Computed values

- amorphous InGaZnO4 (cooled at 270 K/ps), O atom (bonded to 1 In, 1 Ga and 1 Zn; 2.71 Å from the defect) at interstitial H (charge -1; as H on metal; nearest metals Zn at 1.7 Å, In at 1.8 Å, Zn at 2.9 Å, Ga at 3.2 Å and In at 3.4 Å): LAK on r2SCAN geometries (remark: such values missed their lab check; a learned potential made the glass; usually not the lowest form at this charge; includes a lasting rearrangement of the glass) ¹⁷O quadrupolar coupling constant C_Q 3.79 MHz